Computed values

in-film Se-on-Si substitution with 7 Ti and 2 Si neighbours at the a-Ti₀.₅₀Si₀.₅₀-on-Si contact (site 6, wide sample 3) by a tunnelling model on HSE06 + spin-orbit coupling → log₁₀ of the contact resistance-area product in Ω·cm² -9.22
a-Ti₀.₃₃Si₀.₆₇/Si (contact sample 2, dopant: As_Si, plane 2, site 1, NN: 4 Si) by a tunnelling model on HSE06 + spin-orbit coupling → log₁₀ of the contact resistance-area product in Ω·cm² -9.19
Sb for Si in the film (site 6, with 4 Ti, 1 Ge and 1 Si as neighbours) at a contact of amorphous Ti0.50(Si,Ge)0.50 on Si0.5Ge0.5, sample 12 by a tunnelling model on HSE06 + spin-orbit coupling → log₁₀ of the contact resistance-area product in Ω·cm² -8.48
Sb-for-Si substitution in layer 2 of a-Ti₀.₅₀Si₀.₅₀/Si interface sample 9 (site 2, NN: 2 Ti + 4 Si) by a tunnelling model on r2SCAN (VASP, relaxed, spin orbit: False) → log₁₀ of the contact resistance-area product in Ω·cm² -9.36
Al-for-Si substitution in layer 1 of a-Ti₀.₅₀Si₀.₅₀/Si interface sample 10 (site 2, NN: 2 Ti + 2 Si) by a tunnelling model on r2SCAN (VASP, relaxed, k points: 3) → log₁₀ of the contact resistance-area product in Ω·cm² -8.81
In dopant occupying void site 1, surrounded by 2 Ti and 8 Si atoms, in the film of amorphous-Ti₀.₅₀Si₀.₅₀-on-Si contact sample 10 by a tunnelling model on r2SCAN (VASP, relaxed) → log₁₀ of the contact resistance-area product in Ω·cm² -8.49
a-Ti₀.₅₀Si₀.₅₀/Si (contact sample 10, dopant: B_Si, plane 3, site 2, NN: 4 Si) by a tunnelling model on r2SCAN (our DFT code, on VASP's structure) → log₁₀ of the contact resistance-area product in Ω·cm² -9.21
S for Si in plane 2 (site 1, with 4 Si as neighbours) at a contact of amorphous Ti0.33Si0.67 on Si, sample 1 by a tunnelling model on r2SCAN (VASP, relaxed) → log₁₀ of the contact resistance-area product in Ω·cm² -9.38
P dopant occupying void site 1, surrounded by 3 Ti and 3 Si atoms, in the film of amorphous-Ti₀.₅₀Si₀.₅₀-on-Si contact sample 23 by a tunnelling model on HSE06 + spin-orbit coupling → log₁₀ of the contact resistance-area product in Ω·cm² -8.96
Se for Si in plane 3 (site 2, with 1 Ge and 3 Si as neighbours) at a contact of amorphous Ti0.50(Si,Ge)0.50 on Si0.5Ge0.5, sample 13 by a tunnelling model on HSE06 (our DFT code, unrelaxed) → log₁₀ of the contact resistance-area product in Ω·cm² -9.36
arsenic in place of germanium at site 3, coordinated to 1 Ti and 3 Si, inside the amorphous Ti₀.₅₀(Si,Ge)0.50 layer contacting the Si₀.₅Ge₀.₅ substrate (sample 7) by a tunnelling model on HSE06 + spin-orbit coupling → log₁₀ of the contact resistance-area product in Ω·cm² -8.92
B-for-Si substitution in layer 3 of a-Ti₀.₆₂(Si,Ge)0.38/Si₀.₅Ge₀.₅ interface sample 1 (site 2, NN: 2 Ge + 2 Si) by a tunnelling model on r2SCAN (VASP, unrelaxed) → log₁₀ of the contact resistance-area product in Ω·cm² -9.34
interstitial phosphorus occupying a film void with 1 Ti, 3 Ge and 3 Si neighbours (site 1) in wide model 3 of the amorphous Ti₀.₅₀(Si,Ge)0.50-on-Si₀.₅Ge₀.₅ contact by a tunnelling model on r2SCAN (VASP, unrelaxed) → log₁₀ of the contact resistance-area product in Ω·cm² -9.06
a-Co₀.₅₀Si₀.₅₀/Si (contact sample 2, dopant: Sn_Si, plane 3, site 3, NN: 4 Si) by a tunnelling model on r2SCAN (VASP, relaxed, force limit: 0.01) → log₁₀ of the contact resistance-area product in Ω·cm² -8.85
sample 4 of the a-Ti₀.₅₀(Si,Ge)0.50/Si₀.₅Ge₀.₅ contact stack with Al in place of Ge in the film (site 3, coordination shell of 4 Ti, 2 Ge and 1 Si) by a tunnelling model on HSE06 + spin-orbit coupling → log₁₀ of the contact resistance-area product in Ω·cm² -8.89
a-Pt₀.₅₀Si₀.₅₀/Si (contact sample 2, dopant: Sb_Si, plane 2, site 4, NN: 4 Si) by a tunnelling model on r2SCAN (VASP, relaxed) → log₁₀ of the contact resistance-area product in Ω·cm² -9.17